SCAN+rVV10 predicts that rhombohedral perovskite KNbO3 (ε_biax = -3% in the (11-20) plane) has an E(ε) − E(0) of 22.16 meV/atom and an average in-plane normal stress (+ tensile, − compressive) of -10.07 GPa.